rSCAN run on A15 GaNb3 finished: mean density of states in a window of roughly ±0.2 eV centred on E_F = 1.431 states/eV per atom
MS2 run on Fe5In (space group P-3m1, #164) finished: mean density of states in a window of roughly ±0.2 eV centred on E_F = 0.553 states/eV per atom, spin polarization ratio near the Fermi energy = -16.92 %, maximum spin magnetic moment on a single atom = 2.683 μ_B
DFT-PBEsol run on Al3CoIr2 (space group P-3m1, #164) finished: mean density of states in a window of roughly ±0.2 eV centred on E_F = 0.472 states/eV per atom, shear modulus (VRH average) = 105.2 GPa, polycrystalline Young's modulus (Hill) = 273.4 GPa, second-order elastic constant C11 = 386.7 GPa, second-order elastic constant C12 = 156.5 GPa, second-order elastic constant C13 = 136.5 GPa
r2SCAN-L run on AuMg3Pt2 (space group P4/mmm, #123), ε_biax = +1.5% in the (110) plane, all other strains zero finished: mean density of states in a window of roughly ±0.2 eV centred on E_F = 0.269 states/eV per atom, energy relative to the unstrained structure = 5.158 meV/atom, mean in-plane stress σ_∥ (positive = tensile) = 3.461 GPa
DFT-HSE06 run on CGaMo2 MAX phase, +2% axial strain in the [1-100] direction finished: mean density of states in a window of roughly ±0.2 eV centred on E_F = 0.445 states/eV per atom, energy relative to the unstrained structure = 3.221 meV/atom, σ (uniaxial, tension positive) = 3.944 GPa
DFT-r2SCAN run on In2La3Zn (space group P4/mmm, #123), ε_biax = +1.5% in the (001) plane finished: mean density of states in a window of roughly ±0.2 eV centred on E_F = 0.824 states/eV per atom, energy relative to the unstrained structure = 2.378 meV/atom, mean in-plane stress σ_∥ (positive = tensile) = 0.824 GPa
DFT-PBEsol run on MoN2Zr (space group Amm2, #38) finished: mean density of states in a window of roughly ±0.2 eV centred on E_F = 0.287 states/eV per atom, shear modulus (VRH average) = 183.6 GPa, polycrystalline Young's modulus (Hill) = 457.4 GPa, ν_VRH = 0.246, longitudinal sound speed in the polycrystalline material = 8.153 km/s, transverse wave speed c_T in a polycrystalline solid = 4.734 km/s
v2-sregTM run on ordered Sn0.25Si0.25Ge0.5 (space group P3m1, #156) finished: mean density of states in a window of roughly ±0.2 eV centred on E_F = 0.072 states/eV per atom
DFT-r2SCAN run on Nb3Co4Zn (space group R-3m), on the lattice of Cr3Co4Zn finished: mean density of states in a window of roughly ±0.2 eV centred on E_F = 0.937 states/eV per atom
DFT (LDA) run on ordered LaCuGe0.5Sn0.5 (space group P-6m2, #187) (remark: doubtful: the average over energy may be far from the value at the Fermi level itself, and can even change the other way) finished: mean density of states in a window of roughly ±0.2 eV centred on E_F = 0.429 states/eV per atom
DFT-r2SCAN run on FK3O4 (space group I4/mmm, #139) finished: mean density of states in a window of roughly ±0.2 eV centred on E_F = 1.274 states/eV per atom
WC run on C4SiTi2V (space group P3m1, #156), in the unit cell of TaTi2SiC4 finished: mean density of states in a window of roughly ±0.2 eV centred on E_F = 0.368 states/eV per atom